Simulation summary

| Crystal | Case | Method | Remark | ¹⁷O quadrupole coupling C_Q (eQV_zz/h) [MHz] | Quadrupole asymmetry parameter η |
|---|---|---|---|---|---|
| a-InGaZnO4 at a low density of 5.24 g/cm³ | O atom (of a hydroxyl; neighbours Zn at 1.97 Å (which has 4 O), Zn at 2.17 Å (4 O), In at 2.20 Å (5 O); H at 0.970 Å; 0.97 Å from the defect) at interstitial H (charge +1; as a hydroxyl; nearest metals Zn at 2.4 Å, In at 2.6 Å, Zn at 2.6 Å, Zn at 2.8 Å and In at 2.9 Å) | HSE06 on r2SCAN geometries | such values missed their lab check; a learned potential made the glass | -6.37 | 0.48 |